Calculated properties

With rSCAN, we obtain for BaSrAlNbO6 (I4/mmm) (remark: doubtful: it includes the strain energy of another functional's geometry) an energy relative to the composition-weighted average of Sr2AlNbO6 and Ba2AlNbO6 in their P4/mmm forms of 6.203 meV/atom.